We ran r²SCAN on Cr₂CuC (Pmmn) (remark: doubtful: the average over energy may be far from the value at the Fermi level itself, and can even change the other way) and found that its density of states within about 0.4 eV of the Fermi level is 0.815 states/eV per atom.
We ran r²SCAN on LuO₂(010) (C2/m) (3.6 Å thin film) and found that its surface energy is 1.43 J/m2.
When Fr₄HfTe₄(110) (I4̄2m) (16.4 Å thin film) is calculated with GGA-PBEsol, the surface energy is 0.18 J/m2.
When perovskite YGaO₃(100) (5.5 Å thin film) is calculated with HSE, the electron affinity is 2.51 eV.